First-principles data

Task: estimate the LDA result for Pt3In (No. 194) (remark: doubtful: it includes the strain energy of another functional's geometry).
Answer: ΔH_f -0.3 eV per atom

Task: estimate the PBEsol result for MgScTa (No. 156).
Answer: direction-averaged ρλ 22.25 10⁻¹⁶ Ω m², ρλ figure of merit for basal-plane transport 16.35 10⁻¹⁶ Ω m², ρ_0λ along c 80.07 10⁻¹⁶ Ω m², ν (Hill average) 0.297, polycrystalline P-wave velocity 4.454 km/s and shear sound speed (polycrystalline) 2.392 km/s

Task: estimate the r2SCAN result for Ti2InGa (No. 123).
Answer: e-ph resistivity at 300 K (I ∥ ab) 12.62 μΩ-cm, phonon-limited resistivity along the c axis at 300 K 60.12 μΩ-cm, EPC constant λ 0.235 and 300 K electron mean free path 8.193 nm

Q: What does r2SCAN give for ZrFe5O3 (No. 157) (lattice parameters set to ZrTi5O3 values)?
A: The electronic density of states near the Fermi level (within about 0.2 eV) is 0.476 states/eV per atom, the spin polarisation near the Fermi level is -77.72 % and the maximum atom-resolved spin moment is 3.304 Bohr magnetons.

Task: estimate the PBEsol result for ScY3Ga2N6 (No. 156) (remark: doubtful).
Answer: orientationally averaged effective hole mass (harmonic average) 2.511 m_e

Task: estimate the r2SCAN+D3(BJ) result for CsRbIBr (Imm2) (remark: doubtful: it includes the strain energy of another functional's geometry).
Answer: ΔH_f -2.0 eV per atom

Q: What does PET-OMAD-S (machine-learned potential) give for MgRhZn (Amm2) (+3% biaxial strain in the (100) plane) (remark: without LO-TO splitting)?
A: The highest optical phonon frequency at Γ is 328 1/cm.

Task: estimate the rev-vdW-DF2 result for VPd2Pt (P4/mmm) (remark: doubtful: it includes the strain energy of another functional's geometry).
Answer: ΔH_mix relative to VPt3 (Pm-3m) and VPd3 (Pm-3m) -16.80 meV atom⁻¹

Task: estimate the LDA result for CaSnS2 (No. 123) (lattice parameters set to CaSnSe2 values) (remark: doubtful: the gap is so narrow that the bands may be crossed or inverted).
Answer: calculated E_g^dir 0.132 eV

Q: What does HSE06 give for Sc3CoPt2 (No. 123)?
A: The electronic density of states near the Fermi level (within about 0.2 eV) is 0.352 states/eV per atom, the spin polarisation near the Fermi level is 26.86 % and the maximum atom-resolved spin moment is 1.732 Bohr magnetons.

Q: What does PBEsol give for CdYAl4 (No. 71)?
A: The average volume per atom is 19 A^3/atom.

Task: estimate the PBEsol result for Pb5Ge4Si3 (P3m1).
Answer: electronic density of states near the Fermi level (within about 0.4 eV) 0.322 states/eV per atom